DFT-r2SCAN gives HgMnSeTe [P3m1] (on the lattice of HgZnSeTe) a net magnetic moment of 1.25 μB/atom.